Calculated properties

Crystal; Space group; Theory; Remark; Energy of mixing from Cr2B and V2B in the I4/mcm structure [meV/atom]
VCrB; Ima2; PET-OMat-S (machine-learned potential); doubtful: the cell and its end members may not have kept one structure; -15.01
V3CrB2; Fmm2; HSE06; doubtful: the cell and its end members may not have kept one structure; -0.614